DFT results

SrLa5Mg4 in P4/mmm
functional: r²SCAN
DOS at the Fermi level: 0.80 per eV per atom

BaSr3Ca2 in P4/mmm
functional: r²SCAN
V/N: 53.1 A^3/atom